Calculated properties

crystal  system  functional  remark  log₁₀ of the desorption rate coefficient in s⁻¹ at 200 °C  log₁₀ of the desorption rate coefficient in s⁻¹ at 300 °C  log₁₀ of the desorption rate coefficient in s⁻¹ at 400 °C
Al(CH3)BrCl on the Al-terminated (110) surface of D0₂₃ ZrAl3  -  detailed balance with unit sticking on RPBE//rev-vdW-DF2  the same calculation in rev-vdW-DF2 missed its lab check on binding energies  5.8  7.8  9.1
AlH2F/Ni2Al3(10-11) (Al-terminated)  -  detailed balance with unit sticking on RPBE//rev-vdW-DF2  the same calculation in rev-vdW-DF2 missed its lab check on binding energies  -2.1  1.2  3.5
Al(hfac)Cl2 adsorbed on Al/Cu-terminated η2-CuAl(001) (axes b < c < a)  hfac: hexafluoroacetylacetonate  detailed balance with unit sticking on rev-vdW-DF2  this method missed its lab check on binding energies  -14.0  -8.3  -4.3
NH3 adsorbed on the Al/Ru termination of RuAl(110)  -  detailed balance with unit sticking on r²SCAN+rVV10//rev-vdW-DF2  the same calculation in rev-vdW-DF2 missed its lab check on binding energies; the slab's lower magnetic state isn't used  3.7  5.6  7.0